Simulation summary

Formula  Space group  System  expt.  Theory  Remark  Result
TaW3S3Se5  No. 156  -  -  r²SCAN-L  -  density of states within about 0.4 eV of the Fermi level 0.207 states/eV per atom
YRuSn3  No. 107  (1 0 0) surface, 9.3-Å-thick slab  -  DFT-HSE06  doubtful: the cells may differ in a second way, such as a distortion that only some of them made, so their differences needn't come from the stated change  work function 4.23 eV
Ca4Cd3HgGe4  No. 121  -  -  DFT-r2SCAN  -  volume 23.8 Å³ per atom
PbO  No. 186  atomically thin sheet, 1-layer slab  bulk PbO (α-PbO litharge, tetragonal, P4/nmm): band gap 1.92 eV  DFT-r2SCAN  -  calculated band gap 2.79 eV
Ti8Ta  I4/mmm  (110) surface, 12.2 Å film  -  MS-PBEl  -  density of states within about 0.2 eV of the Fermi level 1.904 states/eV per atom
Sr2Au3Ga  No. 25  -  -  DFT-r2SCAN  -  density of states within about 0.4 eV of the Fermi level 0.496 states/eV per atom
Ga6Al2P2SiSb5  P1  close pair  -  WC  -  calculated gap between filled and empty levels 0.000 eV
SnGe  No. 186  (10-10) surface, H-passivated thin film, t = 3.7 Å  -  HSE12s  doubtful: this k-mesh is coarse for a metal  ionization potential 5.22 eV
HfTiI6  P-31m  neutral Ar interstitial, 24-atom cell  -  DFT-r2SCAN  doubtful: the cells may differ in a second way, such as a distortion that only some of them made, so their differences needn't come from the stated change  density of states within about 0.4 eV of the Fermi level 0.251 states/eV per atom; spin polarisation near the Fermi level 54.93 %; net spin moment of the cell 5.698 μB; largest spin moment on one atom 1.458 μB
Ga4NP3  No. 25  silicon substitutional on phosphorus (site 1 of 2), substituted fraction x = 1/12  -  DFT-r2SCAN  -  lattice constant a 3.660 Å; lattice constant b 7.457 Å; lattice constant c 5.219 Å; mean distance from the doped site to its 4 nearest neighbours 2.343 Å; change in volume per atom 0.484 %
MgZnGa4Se6Te2  No. 5  -  -  DFT-r2SCAN  -  hole mass (harmonic mean over directions) 0.373 m_e; energy of mixing from MgGa2Se3Te and ZnGa2Se3Te in the C2 structure 17.78 meV/atom
SrMg3SnN4  No. 8  neutral nitrogen vacancy (site 3 of 4), relative to the pure elements, supercell of 27 atoms  -  PBEsol+D3(BJ)  doubtful: it includes the strain energy of another functional's geometry  formation energy 3.44 eV
IrNiSe4  No. 12  neutral selenium vacancy (next to 2 Ir and 1 Ni), calculated in a cell of 36 atoms  -  rVV10  -  density of states within about 0.4 eV of the Fermi level 0.516 states/eV per atom
RhNi3Pd2  P4/mmm  -  -  DFT-PBEsol  doubtful  density of states within about 0.4 eV of the Fermi level 1.545 states/eV per atom; spin polarisation near the Fermi level -33.48 %
Sr2MgZnBi4  No. 5  neutral magnesium vacancy, relative to the pure elements, supercell of 32 atoms  -  BEEF-vdW  doubtful: it includes the strain energy of another functional's geometry  formation energy 0.79 eV
Pd7SiAl8  Cmmm  middle pair  -  r²SCAN+SOC  doubtful: it includes the strain energy of another functional's geometry  interaction energy of the pair (negative for attraction) 0.546 eV